According to harmonic transition-state theory on optB88-vdW//rev-vdW-DF2, the reaction O2* → 2 O* on Ru(0001) precovered with 2.0 tmm per nm² (1.02 nm² cell, tmm: trimethylenemethane) (remark: the same calculation in rev-vdW-DF2 missed its lab check on clean surfaces' barriers; any barrier to entering the layer is left out; no saddle, as the path falls straight to the products) has a log10 of the reactive uptake coefficient at 300 °C, excluding site blocking by the layer of 0.0.
At the harmonic transition-state theory on optB88-vdW//rev-vdW-DF2 level, the elementary step MoO2Cl2* → MoO2Cl* + Cl* on H-covered Mo(110) with 10.7 preadsorbed H atoms per nm² (1.12 nm² cell) (remark: the same calculation in rev-vdW-DF2 missed its lab check on clean surfaces' barriers; may be too fast, as any rise to the separated fragments isn't counted) shows a log10 of the reactive uptake coefficient at 300 °C, excluding site blocking by the layer of 0.0.